Computed values

[BEEF-vdW] rhombohedral Al₃Co₂Fe₃ in R3m, no. 160, at 9 gigapascals: DOS near EF (about ±0.2 eV) = 0.606 states/eV per atom, spin polarisation in the vicinity of the Fermi level = 32.31 %, largest single-site spin moment (m_max) = 2.382 μ_B